gas-phase dissociative electron attachment e⁻ + Cu(vtms) → Cu⁻ + SiMe3(vinyl), vtms: vinyltrimethylsilane by ωB97M-V//ωB97X-D3(BJ) (remark: not checked against measurements) → 0 K thermochemical threshold energy -0.72 eV
dissociative electron ionisation of an isolated AlH(NH2) molecule giving neutral Al(NH2), H⁺ and 2 outgoing electrons by ωB97M-V//ωB97X-D3(BJ) (remark: not checked against measurements) → 0 K thermochemical threshold energy 15.05 eV
formation of a rearranged MnOCl⁺ ion via e⁻ + MnO2Cl → MnOCl⁺ + O + 2e⁻ in the gas phase by CCSD(T)//ωB97X-D3(BJ) (remark: not checked against measurements; some of this molecule's thresholds have a large triples correction; a ground state's spin is unsure; spin-contaminated) → 0 K thermochemical threshold energy 14.13 eV
gas-phase dissociative electron attachment e⁻ + AsH2(OtBu) → AsH(OtBu) + H⁻ by ωB97M-V//ωB97X-D3(BJ) (remark: not checked against measurements) → 0 K thermochemical threshold energy 2.12 eV
gas-phase DI channel e⁻ + NiF(OH) → 2e⁻ + Ni(OH)⁺ + F by ωB97M-V//ωB97X-D3(BJ) (remark: not checked against measurements) → 0 K thermochemical threshold energy 13.44 eV
gas-phase dissociative ionization e⁻ + Ru(cod) → Ru + cod⁺ + 2 e⁻, cod: 1,5-cyclooctadiene by r2SCAN-D4//ωB97X-D3(BJ) (remark: not checked against measurements; an atom's spin-orbit lowering may be too small) → 0 K thermochemical threshold energy 11.54 eV
the gas-phase dissociative electron attachment e⁻ + SeCl(OEt) → SeCl⁻ + OEt by PBE0-D3(BJ)//ωB97X-D3(BJ) (remark: not checked against measurements; a structure keeps a stray imaginary mode) → 0 K thermochemical threshold energy -0.15 eV
gas-phase dissociative ionization e⁻ + c-C4F7 → C4F6 (SMILES FC1(F)[C]C(F)(F)C1(F)F) + F⁺ + 2 e⁻, parent molecule: heptafluorocyclobutyl radical by B2GP-PLYP-D3(BJ)//ωB97X-D3(BJ) (remark: not checked against measurements) → 0 K thermochemical threshold energy 22.56 eV
the gas-phase dissociative ionization e⁻ + EtPO3H2 → PO(OH)2 + C2H5⁺ + 2 e⁻, parent molecule: ethylphosphonic acid by r2SCAN-D4//ωB97X-D3(BJ) (remark: not checked against measurements) → 0 K thermochemical threshold energy 11.77 eV
the gas-phase dissociative electron attachment e⁻ + SnCl3(OH) → SnCl2(OH)⁻ + Cl by CCSD(T)//ωB97X-D3(BJ) (remark: not checked against measurements) → 0 K thermochemical threshold energy -0.22 eV
gas-phase ion-pair formation e⁻ + SiMe(NH2) → Si(NH2)⁺ + CH3⁻ + e⁻ by CCSD(T)//ωB97X-D3(BJ) (remark: not checked against measurements) → 0 K thermochemical threshold energy 9.86 eV
electron-induced heterolysis VO(NH2)2 → VO(NH2)⁺ + NH2⁻ in the gas phase by CCSD(T)//ωB97X-D3(BJ) (remark: not checked against measurements; some of this molecule's thresholds have a large triples correction) → 0 K thermochemical threshold energy 10.86 eV